Simulation summary

r2SCAN with independent particles and HSE06's gap, at long wavelengths run on MgB₂H₂F₆ [P3̄], gap: HSE06, wavelength: 589, thickness: 500 finished: n(0) (IPA) = 1.35, long-wavelength birefringence in the independent-particle approximation = 0.005
r2SCAN with independent particles and HSE06's gap, at long wavelengths run on YAlO₃ [R3̄c], gap: HSE06, wavelength: 589, thickness: 500 finished: n(0) (IPA) = 1.92, long-wavelength birefringence in the independent-particle approximation = 0.045; vs experiment: YAlO3 (Pnma): size of the birefringence = 0.017 (single crystal, at 589 nm); YAlO3 (perovskite): refractive index = 1.94 (emission peak 347 nm)
r2SCAN+rVV10 with independent particles and HSE06's gap, at long wavelengths run on CsSrH₃ [Pm3̄m], gap: HSE06, wavelength: 589, thickness: 500 finished: n(0) (IPA) = 1.72, long-wavelength birefringence in the independent-particle approximation = 0.000